Simulation summary

compound & symmetry & method & result \\
\hline
HfThBr8 & I-4m2 & PET-MAD-S 1.6 (machine-learned potential) & G_VRH 20.31 GPa; modulus of elasticity (Hill average) 51.02 GPa; second-order elastic constant C11 105.3 GPa; second-order elastic constant C12 15.26 GPa; second-order elastic constant C13 16.15 GPa; second-order elastic constant C33 39.39 GPa \\
Rb5NaSOTe & #99 & PBEsol & G_VRH 2.78 GPa; modulus of elasticity (Hill average) 7.84 GPa; highest Γ-point phonon frequency of the simulation cell 413.4 cm^-1; formation energy referenced to the P4/mmm phases of Rb5NaO2Te and Rb5NaS2Te 4.713 meV atom⁻¹; Voigt-Reuss-Hill Poisson ratio ν_VRH 0.408 \\
Sr2Ir3Ge & #166 & SevenNet-l3i5 (machine-learned potential) & G_VRH 43.86 GPa; modulus of elasticity (Hill average) 117.1 GPa; second-order elastic constant C11 187.2 GPa; second-order elastic constant C12 94.04 GPa; second-order elastic constant C13 78.54 GPa; second-order elastic constant C33 188.1 GPa \\
OsGaIn & #107 & PET-OMat-S (machine-learned potential) & G_VRH 70.90 GPa; modulus of elasticity (Hill average) 179.6 GPa; second-order elastic constant C11 222.1 GPa; second-order elastic constant C12 117.5 GPa; second-order elastic constant C13 79.86 GPa; second-order elastic constant C33 174.6 GPa \\
Zr4NiCu & #65 & MACE-MPA-0 (machine-learned potential) & G_VRH 41.70 GPa; modulus of elasticity (Hill average) 111.7 GPa; Voigt-Reuss-Hill Poisson ratio ν_VRH 0.339; longitudinal sound velocity vl (polycrystalline) 4.932 km s⁻¹; polycrystalline shear wave velocity 2.433 km s⁻¹; elastic Debye temperature θD 304.0 K \\
Li2Cd2PSb & #160 & PBEsol & G_VRH 28.69 GPa; modulus of elasticity (Hill average) 72.16 GPa; second-order elastic constant C11 86.78 GPa; second-order elastic constant C12 32.65 GPa; second-order elastic constant C13 27.36 GPa; second-order elastic constant C33 98.84 GPa \\
KNaLi2Se2 & P4mm & PBEsol & G_VRH 15.19 GPa; modulus of elasticity (Hill average) 38.59 GPa; second-order elastic constant C11 58.75 GPa; second-order elastic constant C12 8.58 GPa; second-order elastic constant C13 20.76 GPa \\
TaMoW6 & P4/mmm & MACE-MPA-0 (machine-learned potential) & G_VRH 137.6 GPa; modulus of elasticity (Hill average) 364.8 GPa; second-order elastic constant C11 523.2 GPa; second-order elastic constant C12 288.2 GPa; second-order elastic constant C13 238.1 GPa; second-order elastic constant C33 574.0 GPa \\
SrFe2Sb2 & P-3m1 & PET-OMat-S (machine-learned potential) & G_VRH 8.55 GPa; modulus of elasticity (Hill average) 24.18 GPa; second-order elastic constant C11 55.10 GPa; second-order elastic constant C12 38.30 GPa; second-order elastic constant C13 42.10 GPa; second-order elastic constant C33 82.40 GPa \\
Cd6PtAg & Amm2 & PET-OMat-S (machine-learned potential) & G_VRH 21.39 GPa; modulus of elasticity (Hill average) 58.20 GPa; Voigt-Reuss-Hill Poisson ratio ν_VRH 0.360; longitudinal sound velocity vl (polycrystalline) 3.214 km s⁻¹; polycrystalline shear wave velocity 1.501 km s⁻¹; elastic Debye temperature θD 181.3 K \\
IrPt4 & #87 & SevenNet-l3i5 (machine-learned potential) & G_VRH 68.16 GPa; modulus of elasticity (Hill average) 188.7 GPa; second-order elastic constant C11 349.5 GPa; second-order elastic constant C12 222.9 GPa; second-order elastic constant C13 243.4 GPa; second-order elastic constant C33 330.3 GPa \\
Sc2Te2Se & #9 & PET-OMAD-S (machine-learned potential) & G_VRH 24.84 GPa; modulus of elasticity (Hill average) 64.72 GPa; highest Γ-point phonon frequency of the simulation cell 276.0 cm^-1; formation energy referenced to the R-3c phases of Sc2Se3 and Sc2Te3 19.37 meV atom⁻¹; Voigt-Reuss-Hill Poisson ratio ν_VRH 0.303; longitudinal sound velocity vl (polycrystalline) 4.127 km s⁻¹ \\
Be4CdTe5 & I-4m2 & PET-OMAD-S (machine-learned potential) & G_VRH 30.52 GPa; modulus of elasticity (Hill average) 77.19 GPa; second-order elastic constant C11 99.32 GPa; second-order elastic constant C12 21.99 GPa; second-order elastic constant C13 40.23 GPa; second-order elastic constant C33 88.47 GPa \\
PbGe2Si7 & #160 & PET-OMat-S (machine-learned potential) & G_VRH 41.71 GPa; modulus of elasticity (Hill average) 103.8 GPa; second-order elastic constant C11 128.1 GPa; second-order elastic constant C12 36.09 GPa; second-order elastic constant C13 36.29 GPa; second-order elastic constant C33 134.6 GPa \\
Be2Zn3S4Se & I-4m2 & MACE-MPA-0+D3(BJ) (machine-learned potential) & G_VRH 37.74 GPa; modulus of elasticity (Hill average) 98.21 GPa; second-order elastic constant C11 146.2 GPa; second-order elastic constant C12 30.10 GPa; second-order elastic constant C13 68.80 GPa; second-order elastic constant C33 113.3 GPa \\
CsNCO & #160 & SevenNet-0 (machine-learned potential) & G_VRH 3.21 GPa; modulus of elasticity (Hill average) 9.01 GPa; second-order elastic constant C11 19.18 GPa; second-order elastic constant C12 10.97 GPa; second-order elastic constant C13 13.75 GPa; second-order elastic constant C33 28.91 GPa \\